Computed values

We ran LDA on an isolated sheet of ordered W₀.₅Mo₀.₅S₂ and found that its ionization energy is 6.06 eV.
We ran PBE0@PBE on an isolated sheet of BiOI (uniaxial ε = +3% along the shortest lattice translation) and found that its ionization energy is 7.15 eV.
When a sheet of SnP2S6 (+4% biaxial strain in its plane) is calculated with HSE06, the ionization energy is 7.26 eV.
We ran HSE06@PBE on a sheet of HfZrSe4 (+2% biaxial strain in its plane) and found that its ionization energy is 6.22 eV.